Calculated properties

At the SevenNet-0 (machine-learned potential) level, Be₃CdO₄ (Amm2, orthorhombic) shows a V/N of 10 Å³/atom.